DFT-r2SCAN predicts that an H atom (neighbours Zn at 1.63 Å (which has 3 O), Zn at 1.68 Å (4 O); nearest O at 2.56 and 2.79 Å) at an O vacancy holding one H (charge 0; as H on metal; the missing O was bonded to 2 In and 2 Zn; nearest metals Zn at 1.7 Å, Zn at 1.8 Å, Ga at 2.7 Å, In at 2.7 Å and Ga at 3.3 Å) in melt-quenched amorphous InGaZnO₄ (quench rate 270 K/ps) (remark: not checked against measurements; a learned potential made the glass; it may ionize in a larger cell; this form is never the stable one in HSE06) has a one-third of the trace of the ¹H hyperfine tensor of 9.9 MHz, a ¹H hyperfine interaction along the principal axis of weakest coupling of 9.1 MHz, a principal ¹H hyperfine coupling constant of intermediate magnitude of 9.3 MHz and a ¹H hyperfine interaction along the principal axis of strongest coupling of 11.3 MHz.

harmonic transition-state theory on optB88-vdW//rev-vdW-DF2 gives the reaction Ru(acac)2(CO)2* → Ru(CH3C(O)CC(CH3)O)(acac)(CO)2* + H* on Al-terminated RuAl(100) precovered with 1.9 CH3CH(CH2)CH3 per nm² (1.61 nm² cell, acac: acetylacetonate) (remark: the same calculation in rev-vdW-DF2 missed its lab check on clean surfaces' barriers; may be too fast, as any rise to the separated fragments isn't counted) a log10 of the forward rate coefficient in s⁻¹ at 200 °C of 0.6, a log10 of the forward rate coefficient in s⁻¹ at 300 °C of 2.7 and a log10 of the forward rate coefficient in s⁻¹ at 400 °C of 4.2.

DD-PBE0 predicts that H interstitial in 1:1:1 (In:Ga:Mg) amorphous In-Ga-Mg oxide (independent structural model 4 with 154 atoms) (remark: a learned potential made the glass; not checked against measurements) has a thermodynamic transition level (+1/-1) below EC (most favorable site per charge state, only hydride configurations at q = -1) of -0.10 eV and a (+1/-1) charge transition level below the conduction band minimum, between the most stable site of each charge state of 0.21 eV.

PBEsol ΔSCF on r2SCAN+rVV10 geometries predicts that a C atom (bonded to H and 2 C; one of 5 alike) of intact adsorbed aniline on bare (111) face of Cu₂O (surface concentration Γ = 0.81 nm⁻²) (remark: its lab check passed, but had no case like this; another termination may be more stable; the surface is metastable, as it has a lower form; includes a rearrangement of the slab; less sure, as electrons probably drifted into a level that the hole pulls down) has an EB(C 1s) (adsorbate-free surface E_vac = 0, calibrated to one experimental line) of 289.91 eV.